Calculated properties

With r2SCAN+rVV10, we obtain for Ba3InSe4Br (space group I4/mcm) (remark: without LO-TO splitting) a highest optical phonon frequency at Γ of 239 1/cm.